V_O in low-density a-InGaZnO4 (5.53 g/cm³), 168-atom sample no. 4
functional: HISS + transition-state theory with r2SCAN prefactors
remark: a learned potential made the glass; not checked against measurements; corrected for the glass's own relaxation
log10 D (cm²/s) at 100 °C, q = +2: -19.1
log10 D (cm²/s) at 200 °C, q = +2: -15.0
log10 D (cm²/s) at 300 °C, q = +2: -12.4
log10 D (cm²/s) at 400 °C, q = +2: -10.7

oxygen vacancy in amorphous In–Ga–O (In:Ga = 1:5), 180-atom sample no. 8
functional: DD-PBE0 + transition-state theory with r2SCAN prefactors
remark: a learned potential made the glass; not checked against measurements
log₁₀(D / cm² s⁻¹) at 100 °C for E_F = E_CBM, including trapping at q = 0: -32.0
log₁₀(D / cm² s⁻¹) at 200 °C for E_F = E_CBM, including trapping at q = 0: -25.2
log₁₀(D / cm² s⁻¹) at 300 °C for E_F = E_CBM, including trapping at q = 0: -20.7
log₁₀(D / cm² s⁻¹) at 400 °C for E_F = E_CBM, including trapping at q = 0: -17.6

O-site vacancy in amorphous quaternary In–Ga–Zn–O, In:Ga:Zn = 1:1:4, 156-atom sample no. 6
functional: HSE06 (relaxed in HSE06) + transition-state theory with r2SCAN prefactors
remark: a learned potential made the glass; not checked against measurements; corrected for the glass's own relaxation
log₁₀(D / cm² s⁻¹) at 100 °C for E_F = E_CBM, including trapping at q = 0: -25.1
log₁₀(D / cm² s⁻¹) at 200 °C for E_F = E_CBM, including trapping at q = 0: -20.1
log₁₀(D / cm² s⁻¹) at 300 °C for E_F = E_CBM, including trapping at q = 0: -16.8
log₁₀(D / cm² s⁻¹) at 400 °C for E_F = E_CBM, including trapping at q = 0: -14.6